Crystal, Functional, Remark, Result
ZrCu₅ contact on Si(100), r2SCAN with HSE06 band edges, this method failed its lab check, electron injection barrier 0.26 eV; hole injection barrier 0.86 eV
BeCu contact on ZnO(0001̄), r2SCAN, -, interface energy E_int -2.90 J m-2